{"formula": "PbSSe2Sn3Te", "sg": "Pmmm, orthorhombic", "xc": "LAK", "remark": "doubtful: the cell and its end members may not have kept one structure", "ΔE_mix vs. Pmmm Pb4SSe2Te and Pmmm Sn4SSe2Te [meV per atom]": -5.372}
{"formula": "Pb2SSe2Sn2Te", "sg": "Pmmm, orthorhombic", "xc": "PBE", "remark": "doubtful: the cell and its end members may not have kept one structure", "ΔE_mix vs. Pmmm Pb4SSe2Te and Pmmm Sn4SSe2Te [meV per atom]": 6.748}